First-principles data

PET-MAD-S 1.6 (machine-learned potential) run on Y₅AgSe₃S (Cm, no. 8) finished: arithmetic mean of the Voigt and Reuss shear moduli = 32.13 GPa, Young's modulus (Voigt–Reuss–Hill average) = 84.15 GPa, Γ-point frequency of the computational cell's topmost phonon branch = 252.5 1/cm, energy relative to the composition-weighted average of Y₅AgSe₄ and Y₅AgS₄ in their C2/m forms = 3.145 meV per atom, polycrystalline Poisson's ratio ν (Hill average) = 0.310, speed of sound (longitudinal, polycrystalline) = 4.525 km/s